First-principles data

Calculations on Al-doped SiGe (F-43m, 7.3×10²⁰ cm⁻³, 3.12% of Ge sites substituted) (ordered alloy, periodic dopants in charge state q = 0, undoped lattice parameters from r2SCAN, w/o SOC) with r2SCAN (remark: the same calculation in HSE06 missed its lab check) yield an optical mass m_opt of the pristine host in the rigid-band approximation (RBA) at equivalent hole doping of 0.317 m0 and an unscreened plasma energy Ep for an equal density of holes in the frozen band structure of the undoped crystal of 1.78 eV.
Calculations on Si:Ga (Fd-3m, [Ga] = 7.7×10²⁰ cm⁻³, 1.56% of Si sites) (non-SOC calculation, ordered array of neutral impurities, host at its undoped r2SCAN lattice constants) with HSE06 on r2SCAN geometries (remark: this method missed its lab check) yield an optical mass m_opt of the pristine host in the rigid-band approximation (RBA) at equivalent hole doping of 0.370 m0 and an unscreened plasma energy Ep for an equal density of holes in the frozen band structure of the undoped crystal of 1.70 eV.
With LAK on r2SCAN geometries, we obtain for Si3Ge (P-4m2) with Sb on 2.08% of the Si sites (7.5×10²⁰ cm⁻³) (ordered alloy, periodic array of neutral dopants, site beside 2 Si and 2 Ge, at the undoped r2SCAN lattice, site symmetry mm2, no spin-orbit coupling) (remark: the same calculation in HSE06 missed its lab check; another form is close in energy, and other methods may prefer it; the sampled k-points may miss some valleys) a conductivity effective mass of the undoped host with an equal electron concentration in jellium of 0.456 m0 and a bare plasma frequency ωp of the dopant-free host with equally many electrons in jellium of 1.51 eV.
Calculations on bismuth-doped 3C-SiC (F-43m) with [Bi_C] = 4.5×10²⁰ cm⁻³ (0.926% of that sublattice) (non-SOC calculation, ordered array of neutral impurities, host at its undoped r2SCAN lattice constants) with r2SCAN (remark: the same calculation in HSE06 missed its lab check) yield an optical effective mass for the same electron doping modeled by a rigid Fermi-level shift in the undoped host of 0.327 m0 and a bare plasma frequency ωp of the pristine host under rigid-band n-type doping to the same carrier density of 1.38 eV.
Calculations on 2H-MoSe2 (P63/mmc) with Nb on 3.12% of the Mo sites (5.0×10²⁰ cm⁻³) (bulk layered crystal, periodic array of neutral dopants, at the undoped r2SCAN+rVV10 lattice, no spin-orbit coupling) with r2SCAN on r2SCAN+rVV10 geometries (remark: the same calculation in HSE06 missed its lab check) yield an optical mass m_opt of the pristine host in the rigid-band approximation (RBA) at equivalent hole doping of 0.997 m0 and an unscreened plasma energy Ep for an equal density of holes in the frozen band structure of the undoped crystal of 0.835 eV.
With TASK on r2SCAN geometries, we obtain for In-doped SiGe (F-43m, 7.3×10²⁰ cm⁻³, 3.12% of Ge sites substituted) (ordered alloy, periodic dopants in charge state q = 0, undoped lattice parameters from r2SCAN, w/o SOC) (remark: the same calculation in HSE06 missed its lab check) an optical mass m_opt of the pristine host in the rigid-band approximation (RBA) at equivalent hole doping of 0.293 m0 and an unscreened plasma energy Ep for an equal density of holes in the frozen band structure of the undoped crystal of 1.86 eV.
With HSE06 on r2SCAN geometries, we obtain for Si₃Ge (space group P-4m2) with 12.5% of the Ge atoms replaced by Te (1.5×10²¹ cm⁻³) (ordered alloy, periodic dopants in charge state q = 0, undoped lattice parameters from r2SCAN, w/o SOC) (remark: this method missed its lab check) an optical effective mass for the same electron doping modeled by a rigid Fermi-level shift in the undoped host of 0.434 m0 and a bare plasma frequency ωp of the pristine host under rigid-band n-type doping to the same carrier density of 3.10 eV.
Calculations on a 3C-SiC crystal (F-43m) with 1.5×10²¹ tellurium atoms per cubic centimeter incorporated on 3.12% of its silicon sites (periodic impurity array (q = 0), undoped r2SCAN latt. params., site sym. -43m, w/o SOC) with r2SCAN (remark: the same calculation in HSE06 missed its lab check; another form is close in energy, and other methods may prefer it) yield an optical effective mass for the same electron doping modeled by a rigid Fermi-level shift in the undoped host of 0.413 m0 and a bare plasma frequency ωp of the pristine host under rigid-band n-type doping to the same carrier density of 3.18 eV.
Calculations on a 3C-SiC crystal (F-43m) with 3.0×10²¹ antimony atoms per cubic centimeter incorporated on 6.25% of its carbon sites (non-SOC calculation, ordered array of neutral impurities, host at its undoped r2SCAN lattice constants) with TASK on r2SCAN geometries (remark: the same calculation in HSE06 missed its lab check) yield an optical effective mass for the same electron doping modeled by a rigid Fermi-level shift in the undoped host of 0.385 m0 and a bare plasma frequency ωp of the pristine host under rigid-band n-type doping to the same carrier density of 3.29 eV.
Calculations on Si3Ge (P-4m2) with Te on 6.25% of the Ge sites (7.5×10²⁰ cm⁻³) (ordered alloy, periodic array of neutral dopants, at the undoped r2SCAN lattice, no spin-orbit coupling) with r2SCAN (remark: the same calculation in HSE06 missed its lab check) yield an optical effective mass for the same electron doping modeled by a rigid Fermi-level shift in the undoped host of 0.461 m0 and a bare plasma frequency ωp of the pristine host under rigid-band n-type doping to the same carrier density of 2.12 eV.
With HSE06 on r2SCAN+rVV10 geometries, we obtain for 2H-MoS₂ (P63/mmc) with a substitutional As_S density of 7.7×10²⁰ cm⁻³ (2.08% of the S sublattice) (layered bulk crystal, periodic neutral dopants, pristine r2SCAN+rVV10 cell, no SOC) (remark: this method missed its lab check) an optical mass m_opt of the pristine host in the rigid-band approximation (RBA) at equivalent hole doping of 0.802 m0 and an unscreened plasma energy Ep for an equal density of holes in the frozen band structure of the undoped crystal of 1.15 eV.
With LAK on r2SCAN geometries, we obtain for P-doped SiGe (F-43m, 8.7×10²⁰ cm⁻³, 3.7% of Ge sites substituted) (ordered alloy, periodic dopants in charge state q = 0, undoped lattice parameters from r2SCAN, w/o SOC) (remark: the same calculation in HSE06 missed its lab check) an optical effective mass for the same electron doping modeled by a rigid Fermi-level shift in the undoped host of 0.385 m0 and a bare plasma frequency ωp of the pristine host under rigid-band n-type doping to the same carrier density of 1.76 eV.
With r2SCAN, we obtain for 3C-SiC (F-43m) with B on 3.12% of the C sites (1.5×10²¹ cm⁻³) (periodic array of neutral dopants, at the undoped r2SCAN lattice, no spin-orbit coupling) (remark: the same calculation in HSE06 missed its lab check) an optical mass m_opt of the pristine host in the rigid-band approximation (RBA) at equivalent hole doping of 0.711 m0 and an unscreened plasma energy Ep for an equal density of holes in the frozen band structure of the undoped crystal of 1.71 eV.
Calculations on the 2H polytype of MoS₂ (P63/mmc) with phosphorus replacing 6.25% of the sulfur (2.3×10²¹ dopant atoms per cm³) (layered bulk crystal, periodic neutral dopants, pristine r2SCAN+rVV10 cell, no SOC) with LAK on r2SCAN+rVV10 geometries (remark: the same calculation in HSE06 missed its lab check) yield an optical mass m_opt of the pristine host in the rigid-band approximation (RBA) at equivalent hole doping of 0.968 m0 and an unscreened plasma energy Ep for an equal density of holes in the frozen band structure of the undoped crystal of 1.81 eV.
With LAK on r2SCAN geometries, we obtain for hexagonal SiC (4H, P6₃mc) containing 3.8×10²⁰ As atoms/cm³ in place of 0.781% of the C atoms (neutral dopant in a periodic supercell, hexagonal site with 4 Si neighbors, undoped r2SCAN lattice parameters, 3m site symmetry, without SOC) (remark: the same calculation in HSE06 missed its lab check; another form is close in energy, and other methods may prefer it) an optical effective mass for the same electron doping modeled by a rigid Fermi-level shift in the undoped host of 0.422 m0 and a bare plasma frequency ωp of the pristine host under rigid-band n-type doping to the same carrier density of 1.11 eV.
With HSE06 on r2SCAN geometries, we obtain for bulk SiGe (F-43m) in which Sb substitutes for 6.25% of the Si (N_Sb = 1.5×10²¹ cm⁻³) (ordered alloy, periodic dopants in charge state q = 0, undoped lattice parameters from r2SCAN, w/o SOC) (remark: this method missed its lab check) an optical effective mass for the same electron doping modeled by a rigid Fermi-level shift in the undoped host of 0.380 m0 and a bare plasma frequency ωp of the pristine host under rigid-band n-type doping to the same carrier density of 2.31 eV.
With r2SCAN, we obtain for crystalline silicon (Fd-3m) doped to 1.5×10²¹ cm⁻³ with substitutional gallium (3.12 atomic percent) (non-SOC calculation, ordered array of neutral impurities, host at its undoped r2SCAN lattice constants) (remark: the same calculation in HSE06 missed its lab check) an optical mass m_opt of the pristine host in the rigid-band approximation (RBA) at equivalent hole doping of 0.393 m0 and an unscreened plasma energy Ep for an equal density of holes in the frozen band structure of the undoped crystal of 2.33 eV.
With r2SCAN, we obtain for Si₃Ge (space group P-4m2) with 12.5% of the Ge atoms replaced by In (1.5×10²¹ cm⁻³) (ordered alloy, periodic dopants in charge state q = 0, undoped lattice parameters from r2SCAN, w/o SOC) (remark: the same calculation in HSE06 missed its lab check) an optical mass m_opt of the pristine host in the rigid-band approximation (RBA) at equivalent hole doping of 0.373 m0 and an unscreened plasma energy Ep for an equal density of holes in the frozen band structure of the undoped crystal of 2.36 eV.
Calculations on hexagonal SiC (4H, P6₃mc) containing 3.8×10²⁰ Sb atoms/cm³ in place of 0.781% of the Si atoms (neutral dopant in a periodic supercell, hexagonal site with 4 C neighbors, undoped r2SCAN lattice parameters, 3m site symmetry, without SOC) with r2SCAN (remark: the same calculation in HSE06 missed its lab check; another form is close in energy, and other methods may prefer it) yield an optical effective mass for the same electron doping modeled by a rigid Fermi-level shift in the undoped host of 0.407 m0 and a bare plasma frequency ωp of the pristine host under rigid-band n-type doping to the same carrier density of 1.13 eV.
Calculations on bulk SiGe (F-43m) in which B substitutes for 6.25% of the Ge (N_B = 1.5×10²¹ cm⁻³) (ordered alloy, periodic dopants in charge state q = 0, undoped lattice parameters from r2SCAN, w/o SOC) with r2SCAN (remark: the same calculation in HSE06 missed its lab check) yield an optical mass m_opt of the pristine host in the rigid-band approximation (RBA) at equivalent hole doping of 0.347 m0 and an unscreened plasma energy Ep for an equal density of holes in the frozen band structure of the undoped crystal of 2.41 eV.
Calculations on Si₃Ge (space group P-4m2) with substitutional P occupying 3.12% of the Ge sublattice (3.8×10²⁰ atoms/cm³) (ordered alloy, periodic dopants in charge state q = 0, undoped lattice parameters from r2SCAN, w/o SOC) with TASK on r2SCAN geometries (remark: the same calculation in HSE06 missed its lab check; the sampled k-points may miss some valleys) yield a conductivity effective mass of the undoped host with an equal electron concentration in jellium of 0.431 m0 and a bare plasma frequency ωp of the dopant-free host with equally many electrons in jellium of 1.10 eV.
Calculations on Si₃Ge (P-4m2) with a substitutional B concentration of 7.5×10²⁰/cm³ (6.25% of Ge lattice sites) (ordered alloy, periodic dopants in charge state q = 0, undoped lattice parameters from r2SCAN, w/o SOC) with LAK on r2SCAN geometries (remark: the same calculation in HSE06 missed its lab check) yield an optical mass m_opt of the pristine host in the rigid-band approximation (RBA) at equivalent hole doping of 0.359 m0 and an unscreened plasma energy Ep for an equal density of holes in the frozen band structure of the undoped crystal of 1.70 eV.
Calculations on Si₃Ge (P-4m2) with a substitutional In concentration of 7.5×10²⁰/cm³ (6.25% of Ge lattice sites) (ordered alloy, periodic dopants in charge state q = 0, undoped lattice parameters from r2SCAN, w/o SOC) with HSE06 on r2SCAN geometries (remark: this method missed its lab check) yield an optical mass m_opt of the pristine host in the rigid-band approximation (RBA) at equivalent hole doping of 0.348 m0 and an unscreened plasma energy Ep for an equal density of holes in the frozen band structure of the undoped crystal of 1.73 eV.
Calculations on Si₃Ge (P-4m2) with a substitutional Bi concentration of 7.5×10²⁰/cm³ (2.08% of Si lattice sites) (ordered alloy, periodic array of neutral dopants, site beside 2 Si and 2 Ge, at the undoped r2SCAN lattice, site symmetry mm2, no spin-orbit coupling) with TASK on r2SCAN geometries (remark: the same calculation in HSE06 missed its lab check; another form is close in energy, and other methods may prefer it; the sampled k-points may miss some valleys) yield a conductivity effective mass of the undoped host with an equal electron concentration in jellium of 0.432 m0 and a bare plasma frequency ωp of the dopant-free host with equally many electrons in jellium of 1.55 eV.